At the DFT (r2SCAN) level, a (001)-oriented surface of gamma-FeLiO₂ (8.1 Å thick) shows an E_vac − EF of 4.50 eV.